DFT results

cubic IrCoMnGe in F$\bar{4}$3m, #216, double counting: fixed, kelvin: 1200
functional: PBEsol+DMFT at 1200 K with a fixed double counting, paramagnetic
DMFT bandgap E$_g$ in the PM phase: 0.0 eV
maximum single-axis long-lived local moment of the paramagnetic phase from DMFT: 3.5 μ_B
maximum instantaneous local moment along a single axis (DMFT): 3.64 μ_B

tetragonal InY$_2$Ge$_2$ in P4/mbm, #127
functional: PBE
calculated density: 6.28 g/cm3
ΔE vs. competing phases: 7 meV per atom
cohesive energy: 4.36 eV per atom
total DOS at the Fermi energy: 0.47 per eV per atom

tetragonal Ni$_4$Ca$_3$Si$_8$ in I4/mmm, #139
functional: PBE
net magnetic moment μ: 0.00 μ_B/atom

monoclinic calcium ferrate(IV) in P2$_1$/c, #14
functional: HSE06
calculated E$_g$: 0.92 eV

orthorhombic Hf$_2$K$_2$O$_5$ in Pnna, #52
functional: evGW0 from r²SCAN
minimum direct band gap (evGW0): 7.14 eV

trigonal tungsten dinitride in P$\bar{3}$m1, #164
functional: PBE
net magnetic moment μ: 0.00 μ_B/atom

RbTaF6 in R-3
functional: r²SCAN+rVV10
net magnetic moment μ: 0.00 μ_B/atom

Ba2SeI2 in R-3m
functional: r2SCAN
enthalpy of formation: -2.15 eV per atom

CaMgSiH in Pnma
functional: r2SCAN
enthalpy of formation: -0.29 eV per atom

AgCa2Ta3O10 in P4/mmm
functional: PBE
enthalpy of formation: -2.61 eV per atom

monoclinic palladium trichloride in C2/c, #15
functional: HSE06
calculated E$_g$ (direct): 1.43 eV

rhombohedral AuCs$_5$Te$_2$ in R$\bar{3}$m, #166
functional: PBE
volume: 61.5 Å3/atom

orthorhombic IrTe$_2$I in Pca2$_1$, #29
functional: r²SCAN+rVV10
calculated density: 8.67 g/cm3
ΔE vs. competing phases: -66 meV per atom
cohesive energy: 3.86 eV per atom

hexagonal Be$_8$Zr$_9$Si$_4$Te$_3$ in P$\bar{6}$2m, #189
functional: r2SCAN
enthalpy of formation: -0.75 eV per atom

cubic Ba$_3$PCl$_3$ in Pm$\bar{3}$m, #221
functional: HSE06
calculated E$_g$ (direct): 1.64 eV

orthorhombic lithium cobaltate in Pmmn, #59
functional: HSE06
calculated E$_g$: 2.81 eV

rhombohedral Ta$_5$Y$_3$C$_7$ in R3m, #160
functional: PBE
enthalpy of formation: -0.49 eV per atom

orthorhombic SnTiCr$_2$O$_8$ in Imm2, #44
functional: r²SCAN+U
site magnetic moment (max.): 1.85 μ_B
J$_s$: 0.37 T
absolute spin polarisation at the Fermi level: 100 %
E(lowest non-FM order) − E(FM): 18.6 meV per magnetic atom

CsYHfO4 in P-1
functional: HSE06
calculated E$_g$ (direct): 5.45 eV

rhombohedral AlScCoO$_4$ in R3m, #160
functional: r²SCAN+U
site magnetic moment (max.): 2.47 μ_B
J$_s$: 0.00 T
E(lowest non-FM order) − E(FM): -37 meV per magnetic atom

orthorhombic ZrI$_2$Cl in Pmmn, #59
functional: r²SCAN+rVV10
calculated density: 4.51 g/cm3
ΔE vs. competing phases: 6 meV per atom
cohesive energy: 3.99 eV per atom

tetragonal HgAgRbTe$_2$ in I$\bar{4}$m2, #119
functional: r2SCAN
calculated density: 6.58 g/cm3
ΔE vs. competing phases: 28 meV per atom
cohesive energy: 2.25 eV per atom

rhombohedral CrKSe$_2$ in R$\bar{3}$m, #166
functional: r²SCAN+rVV10
CBM spin splitting: 0.65 eV

KCrO2F3 in Pmm2
functional: derived from G₀W₀@HSE06
G0W0 correction to the HSE06 band gap: 2.04 eV